First-principles data

Hf1 S1 Se1 in P3m1, #156 by r2SCAN -> electron effective mass 0.58 mₑ
Hf1 O4 Si1 in Cmmm, #65 by PBE -> electron effective mass 0.51 mₑ
Mo3 S6 Se2 W1 in Cm, #8, +4.5% biaxial strain in the (100) plane by GFN1-xTB (tight binding) (remark: doubtful: it relaxed to a cell whose proportions differ from the given one's by over 8%) -> electron effective mass 0.81 mₑ
Ba1 O6 Sr1 Ti2 in Pm, #6 by PBE -> electron effective mass 0.78 mₑ
Bi1 Li2 Nb1 O6 in R3, #146, +4.5% biaxial strain in the (0001) plane by PBE -> electron effective mass 0.69 mₑ
cubic perovskite PbTiO₃ by MS2 (remark: doubtful) -> electron effective mass 0.71 mₑ
Sn2CO6 in C2 by PBE+rVV10L (remark: doubtful: it relaxed to a cell whose proportions differ from the given one's by over 8%) -> electron effective mass 0.33 mₑ
O12 Pb1 Sb4 Zn1 in P-31m, #162 by vdW-DF-C09 -> electron effective mass 0.32 mₑ
SrMgSe2 in P4/mmm by AM05 -> electron effective mass 0.12 mₑ
Ga4 S1 Se1 Te2 in Pm, #6 by PBE -> electron effective mass 0.33 mₑ
ferroelectric orthorhombic HfO₂, -1% biaxial strain in the (001) plane by PBE -> electron effective mass 2.08 mₑ
Mo2 O9 Sr3 in R-3c, #167 by LDA -> electron effective mass 3.16 mₑ